With HSE06, we obtain for monoclinic BiVO4 [C2/m, no. 12] a Bi-site bond length averaged over the 6 nearest neighbours of 2.394 angstrom.